Calculated properties

| compound | case | method | remark | average absolute nuclear quadrupole coupling constant C_Q of ¹⁷O across all sites [MHz] | average magnitude of C_Q(¹⁷O) for the 61 O atoms bonded to 3 metals [MHz] | average magnitude of C_Q(¹⁷O) for the 35 O atoms bonded to 4 metals [MHz] |
|---|---|---|---|---|---|---|
| low-density non-crystalline InGaZnO4 (mass density 5.24 g/cm³) | 96 O atoms, pristine structure from quench run 6 | HSE06 on r2SCAN geometries | such values missed their lab check; a learned potential made the glass | 4.13 | 4.92 | 2.77 |